crystal, symmetry, method, computed smallest direct gap [eV]
SrSnZr2O6, #146, WC, 3.071